{"compound": "single Mn adatom at a close-packed step on vicinal Al(100)", "method": "transition-state theory on r2SCAN+rVV10", "remark": "this method missed its lab check on barriers; the adatom is metastable, as it's lower once it enters or rearranges the surface", "ledge-diffusion hop rate per path along the step bottom at 25 °C [s⁻¹]": 6e+06, "ledge-diffusion hop rate per path along the step bottom at 100 °C [s⁻¹]": 8.8e+07, "ledge-diffusion hop rate per path along the step bottom at 250 °C [s⁻¹]": 1.9e+09, "ledge-diffusion hop rate per path along the step bottom at 400 °C [s⁻¹]": 1e+10}